Simulation summary

formula  symmetry  case  functional  remark  density of states within about 0.4 eV of the Fermi level [states/eV per atom]
Nb2S3Te  P3m1  -  PBE+D3(BJ)  doubtful  0.759
hexagonal Mg2Ca  P63/mmc  -  r²SCAN  -  0.601
SnGeTe4  -  sheet  LDA  -  0.651
HfTiC2  C2/m  Nb substituting for Ti, 25% Nb  PBE  -  0.186